Computed values

When SnCd4GeO8 in C2/m, monoclinic (+1.5% biaxial strain in the (010) plane, other dimensions held) is calculated with MACE-MPA-0 (machine-learned potential), the elastic strain energy is 5.436 meV atom⁻¹ and the average in-plane stress (tensile positive) is 4.060 GPa. We ran r2SCAN on OsSi4P4 in P1, triclinic (+3% uniaxial strain along [010], other dimensions held) and found that its theoretical band-gap energy is 1.65 eV. We ran MEAM (force field) on NiV5 in P2/m, monoclinic (+0.5% biaxial strain in the (001) plane) and found that its cell volume per atom is 13.3 Å^3/atom. When PdPtSi2 in Pmc21 is calculated with AM05, the density of states within about 0.2 eV of the Fermi energy is 0.263 states/eV per atom. When chalcopyrite AlAgSe2 (-1% uniaxial strain along [001]) is calculated with PBEsol, the elastic strain energy is 0.221 meV atom⁻¹ and the applied uniaxial stress (σ > 0 for tension) is -0.290 GPa. When MoCd3N4 in Pmn2_1, orthorhombic is calculated with r2SCAN+rVV10 (remark: doubtful), the hole effective mass mh* harmonically averaged over directions is 1.337 m_0. We ran LDA on ZnCdMg2O4 in Cm, monoclinic and found that its cell volume per atom is 12.5 Å^3/atom. We ran HSE06 on ZnYBC in P4/nmm, tetragonal and found that its theoretical band-gap energy is 0.00 eV.